α-germanium telluride, point defect B_{Ge} by G0W0 from r2SCAN + r2SCAN+rVV10 relaxation energies (remark: spin-orbit coupling matters here, and is left out; a charge may not be stable; not converged with the cell's size; not checked against measurements) => (−/0) charge transition level above the VBM 0.60 eV
monoclinic hafnium oxide, point defect Rh_{Hf}, spin magnetic moments of 2 and 1 μB in charge states +1 and 0, respectively by DD-r2SCAN (remark: the spin is unsure) => (0/+) charge transition level above the VBM 1.25 eV, (0/+) charge transition level below the CBM 5.33 eV
zinc-blende boron phosphide (F4̄3m), point defect Mg_{B} by hybrid DFT (HSE06) (remark: not checked against measurements) => (−/0) charge transition level above the VBM 0.57 eV, (−/0) charge transition level below the CBM 1.39 eV
InAl7N8 (Cm), Bi on Al's site, an ordered alloy, on the 2a site with 4 N neighbours at a mean 1.91 Å by G0W0 from r2SCAN + r2SCAN relaxation energies (remark: spin-orbit coupling matters here, and is left out; a charge may not be stable; the host's gap may be too narrow; not converged with the cell's size; not checked against measurements) => (−/0) charge transition level above the VBM 4.75 eV